We ran r²SCAN+SOC on orthorhombic Y3PS6 [Cmc21, no. 36] and found that its VB spin splitting is 0.00 meV and its CB spin splitting is 0.00 meV. When C14H16N2S [P-1] is calculated with r²SCAN+SOC, the VB spin splitting is 0.00 meV, the linear-in-k valence-band spin-splitting parameter is 0.00 eV Å, the CB spin splitting is 0.00 meV and the spin-splitting strength α in the conduction band is 0.00 eV Å.